Compound  Space group  Method  Mean electron effective mass [m_e]
NaNbN₂  R3̄m  SCAN  0.59